First-principles data

[HSE] Ba2GeO4 (space group Fddd): ΔHf = -2.52 eV/atom
[OFR2] L21 LaAg2In: ΔHf = -0.39 eV/atom
[PET-OMat-S (machine-learned potential)] TaNb3V6Al2 (space group R3m): ΔHf = -0.14 eV/atom
[r²SCAN] Zr3N4 (space group R-3m): ΔHf = -1.76 eV/atom
[DFT-LDA] Pb5SSe2Te2 (space group R3m): ΔHf = -0.48 eV/atom
[MS-PBEl] Au4SnSb (space group P4/mmm) (remark: doubtful: it includes the strain energy of another functional's geometry): ΔHf = -0.06 eV/atom
[MACE-MPA-0+D3(BJ) (machine-learned potential)] Sn2Pb4SiO8 (space group I-4m2): ΔHf = -1.70 eV/atom
[r²SCAN] KLaPo2 (space group P63/mmc): ΔHf = -1.51 eV/atom